{"formula": "amorphous In-Ga mixed oxide with a molar In-to-Ga ratio of 2:1", "case": "O atom (neighbours Ga at 1.97 Å (which has 6 O), In at 2.06 Å (5 O), In at 2.22 Å (6 O), Ga at 2.30 Å (5 O); 2.05 Å from the defect) at an O vacancy (charge +2; the missing O was bonded to 2 In and 1 Ga; nearest metals In at 2.2 Å, In at 2.2 Å, Ga at 2.9 Å, In at 3.1 Å and Ga at 3.2 Å)", "xc": "r2SCAN", "remark": "such values missed their lab check; a learned potential made the glass", "¹⁷O quadrupolar coupling constant C_Q [MHz]": 2.87, "quadrupole asymmetry parameter η": 0.67}
{"formula": "a-InGaZnO (In:Ga:Zn = 1:1:4)", "case": "O atom (bonded to 1 In, 1 Ga and 2 Zn; 3.78 Å from the defect) at interstitial H (charge +1; as a hydroxyl; nearest metals Zn at 2.3 Å, Ga at 2.4 Å, Zn at 2.5 Å, Ga at 2.6 Å and Zn at 3.1 Å)", "xc": "r2SCAN", "remark": "such values missed their lab check; a learned potential made the glass; includes a lasting rearrangement of the glass", "¹⁷O quadrupolar coupling constant C_Q [MHz]": 3.59, "quadrupole asymmetry parameter η": 0.63}
{"formula": "a-InGaZnO (In:Ga:Zn = 1:3:6)", "case": "O atom (bonded to 1 Ga and 3 Zn; 3.15 Å from the defect) at interstitial H (charge -1; as a hydroxyl; nearest metals Zn at 2.4 Å, Zn at 2.4 Å, Ga at 2.6 Å, In at 2.7 Å and Ga at 3.0 Å)", "xc": "r2SCAN", "remark": "such values missed their lab check; a learned potential made the glass; metals trap two of the electrons, and in HSE06 such forms are almost never as stable as charge +1; includes a lasting rearrangement of the glass", "¹⁷O quadrupolar coupling constant C_Q [MHz]": -3.24, "quadrupole asymmetry parameter η": 0.32}
{"formula": "amorphous In-Ga-Zn oxide (In:Ga:Zn = 5:1:6)", "case": "O atom (bonded to 3 In at 2.09 to 2.13 Å), defect-free, quenched sample 6", "xc": "r2SCAN", "remark": "such values missed their lab check; a learned potential made the glass", "¹⁷O quadrupolar coupling constant C_Q [MHz]": 4.21, "quadrupole asymmetry parameter η": 0.66}
{"formula": "amorphous In-Zn mixed oxide with a molar In-to-Zn ratio of 1:2", "case": "O atom (bonded to 1 In and 3 Zn; 3.77 Å from the defect) at an O vacancy holding one H (charge -1; as H on metal; the missing O was bonded to 2 In and 2 Zn; nearest metals Zn at 1.9 Å, In at 1.9 Å, Zn at 2.4 Å, In at 2.6 Å and Zn at 3.0 Å)", "xc": "HSE06 on r2SCAN geometries", "remark": "such values missed their lab check; a learned potential made the glass; it may ionize in a larger cell; metals trap two of the electrons, and in HSE06 such forms are almost never as stable as charge +1", "¹⁷O quadrupolar coupling constant C_Q [MHz]": -2.60}
{"formula": "a-InGaZnO (In:Ga:Zn = 3:1:1)", "case": "O atom (bonded to 3 In and 1 Ga; 2.90 Å from the defect) at an O vacancy holding one H (charge +1; as H on metal; the missing O was bonded to 3 In; nearest metals In at 2.0 Å, In at 2.1 Å, In at 2.3 Å, Zn at 2.8 Å and Ga at 3.3 Å)", "xc": "HSE06 on r2SCAN geometries", "remark": "such values missed their lab check; a learned potential made the glass; includes a lasting rearrangement of the glass", "¹⁷O quadrupolar coupling constant C_Q [MHz]": 3.35}
{"formula": "amorphous In-Zn mixed oxide with a molar In-to-Zn ratio of 5:1", "case": "O atom (bonded to 3 In at 2.04 to 2.15 Å), quenched sample no. 4, free of defects", "xc": "HSE06 on r2SCAN geometries", "remark": "such values missed their lab check; a learned potential made the glass", "¹⁷O quadrupolar coupling constant C_Q [MHz]": 5.59}
{"formula": "amorphous In-Zn mixed oxide with a molar In-to-Zn ratio of 1:5", "case": "O atom (bonded to 3 In and 1 Zn; 3.11 Å from the defect) at an O vacancy (charge +2; the missing O was bonded to 2 In and 2 Zn; nearest metals In at 2.4 Å, In at 2.5 Å, Zn at 2.6 Å, Zn at 2.6 Å and Zn at 3.4 Å)", "xc": "LAK on r2SCAN geometries", "remark": "such values missed their lab check; a learned potential made the glass; the sign means little, as η is near 1", "¹⁷O quadrupolar coupling constant C_Q [MHz]": 2.17}